Simulation summary

SnCd3Te4 [I-42m, #121] by DFT-LDA (remark: without LO-TO splitting) -> highest phonon wavenumber at q = 0 (without LO–TO splitting) 154 cm⁻¹
ordered Cd0.5Zn0.5Te [Pmc2_1, #26], +3% shear strain between [100] and [001] by GGA-PBEsol (remark: without LO-TO splitting) -> highest phonon wavenumber at q = 0 (without LO–TO splitting) 179 cm⁻¹
ordered NbVGe0.5Si0.5 [P4mm, #99] by r²SCAN (remark: without LO-TO splitting) -> highest phonon wavenumber at q = 0 (without LO–TO splitting) 411 cm⁻¹
LiZnPO4 [I-4], -1% uniaxial strain along [100] by r²SCAN (remark: without LO-TO splitting) -> highest phonon wavenumber at q = 0 (without LO–TO splitting) 1027 cm⁻¹
SnHgAg2SSe3 [Cm, #8] by GGA-PBEsol (remark: without LO-TO splitting) -> highest phonon wavenumber at q = 0 (without LO–TO splitting) 304 cm⁻¹
In3TiN4 [Pm, #6] by GGA-PBEsol (remark: without LO-TO splitting) -> highest phonon wavenumber at q = 0 (without LO–TO splitting) 589 cm⁻¹
Pb5MgSSe5 [P2/m, #10], +1.5% biaxial strain in the (001) plane by GGA-PBEsol (remark: without LO-TO splitting) -> highest phonon wavenumber at q = 0 (without LO–TO splitting) 201 cm⁻¹
VWO4 [Imm2, #44] by GGA-PBEsol (remark: without LO-TO splitting) -> highest phonon wavenumber at q = 0 (without LO–TO splitting) 774 cm⁻¹
beta1-Cu3Al [Fm-3m], +0.75% uniaxial strain along [111] by PET-OMat-S (machine-learned potential) (remark: without LO-TO splitting) -> highest phonon wavenumber at q = 0 (without LO–TO splitting) 286 cm⁻¹
SnAuSb2 [Cmmm, #65] by PET-OMat-S (machine-learned potential) (remark: without LO-TO splitting) -> highest phonon wavenumber at q = 0 (without LO–TO splitting) 131 cm⁻¹
In2MnZnF6 [Fm-3m], +2% biaxial strain in the (110) plane, other dimensions held by HSE (remark: without LO-TO splitting) -> highest phonon wavenumber at q = 0 (without LO–TO splitting) 434 cm⁻¹
montroydite (mercuric oxide) [Pnma, #62] by r²SCAN+D3(BJ) (remark: without LO-TO splitting) -> highest phonon wavenumber at q = 0 (without LO–TO splitting) 592 cm⁻¹
ordered Ge0.2Si0.8 [I-4m2, #119], at 0.5 GPa by r²SCAN (remark: without LO-TO splitting) -> highest phonon wavenumber at q = 0 (without LO–TO splitting) 505 cm⁻¹
AuKS2 [Pmmm, #47] by GGA-PBEsol (remark: without LO-TO splitting) -> highest phonon wavenumber at q = 0 (without LO–TO splitting) 338 cm⁻¹
Pt2TiSe6 [P-3m1, #164] by rVV10 (remark: without LO-TO splitting) -> highest phonon wavenumber at q = 0 (without LO–TO splitting) 264 cm⁻¹
AgZn2InO4 [I-42m], -1% uniaxial strain along [110] by GGA-PBEsol (remark: without LO-TO splitting) -> highest phonon wavenumber at q = 0 (without LO–TO splitting) 555 cm⁻¹
In6P3AsSb2 [P3m1], -0.5% uniaxial strain along [1-100] by GGA-PBEsol (remark: without LO-TO splitting) -> highest phonon wavenumber at q = 0 (without LO–TO splitting) 309 cm⁻¹
MoSc2C2 [C2/c, #15] by GGA-PBEsol (remark: without LO-TO splitting) -> highest phonon wavenumber at q = 0 (without LO–TO splitting) 714 cm⁻¹
ordered Si2.5Ge1.5C [Cm, #8] by r²SCAN (remark: without LO-TO splitting) -> highest phonon wavenumber at q = 0 (without LO–TO splitting) 748 cm⁻¹
strontium metasilicate [R-3, #148] by PET-OMat-S (machine-learned potential) (remark: without LO-TO splitting) -> highest phonon wavenumber at q = 0 (without LO–TO splitting) 756 cm⁻¹
thortveitite-type Sc2Ge2O7 [C2/m], +3% biaxial strain in the (100) plane, other dimensions held by r²SCAN (remark: without LO-TO splitting) -> highest phonon wavenumber at q = 0 (without LO–TO splitting) 985 cm⁻¹
ordered Cd0.75Zn0.25Te [P3m1, #156] by HISS (remark: without LO-TO splitting) -> highest phonon wavenumber at q = 0 (without LO–TO splitting) 185 cm⁻¹
BeCd2O3 [Imm2], -2.4% biaxial strain in the (001) plane, other dimensions held by HSE (remark: without LO-TO splitting) -> highest phonon wavenumber at q = 0 (without LO–TO splitting) 816 cm⁻¹
Li3ClI2 [Imm2, #44], +0.75% biaxial strain in the (001) plane by r²SCAN (remark: without LO-TO splitting) -> highest phonon wavenumber at q = 0 (without LO–TO splitting) 352 cm⁻¹